Computed values

According to r²SCAN, Ga2Se2S (Cc) (at 600 K) has a frequency at 50% cumulative lattice thermal conductivity for 100 nm grains of 47 1/cm and a frequency at 90% cumulative lattice thermal conductivity for 100 nm grains of 87 1/cm.

According to r²SCAN, tetragonal SnZn2GeAs4 (I-4, no. 82) (at a temperature of 300 K) has a frequency at 50% cumulative lattice thermal conductivity for 100 nm grains of 62 1/cm and a frequency at 90% cumulative lattice thermal conductivity for 100 nm grains of 134 1/cm.

At the r²SCAN+rVV10 level, monoclinic Y2CaTe4 (P2/m, no. 10) (remark: without LO-TO splitting) shows a highest-frequency Γ mode without LO–TO splitting of 205 1/cm.

At the r²SCAN+U+rVV10 and HSE06 level, triclinic Fe3(SO4)2(OH)5·2H2O (P1, no. 1) shows a maximum thickness-shear-mode (TSM) coupling coefficient k² of 6.7 %, a maximum effective transverse piezoelectric coefficient e_31,f of 0.49 C/m2 and a maximum piezoelectric energy-harvesting figure of merit (FOM) of 3.1 GPa.

According to r²SCAN, monoclinic Ca2VO7As (Cm, no. 8) (remark: signs depend on the cell's orientation) has an e31 of 0.15 C/m2, an e32 of -0.05 C/m2, an e33 of 0.11 C/m2 and an e35 of -0.05 C/m2.

At the r²SCAN+rVV10 level, monoclinic SrSb2O4 (C2/m, no. 12) shows a c_v at 298 K of 0.362 J/g·K.

According to HSE06+SOC, electrons as charge carriers in monoclinic ZnCu2SiSe2S2 (C2, no. 5) has a Seebeck coefficient at room temperature and a carrier concentration of 1e+18 cm⁻³ of -287 uV/K, a Seebeck coefficient at room temperature and a carrier concentration of 1e+19 cm⁻³ of -116 uV/K and a Seebeck coefficient at room temperature and a carrier concentration of 1e+20 cm⁻³ of -41 uV/K.

According to r²SCAN+U and HSE06, CuFe2(P2O7)2 (P21/c) has a highest polar LO phonon frequency of 1309 1/cm.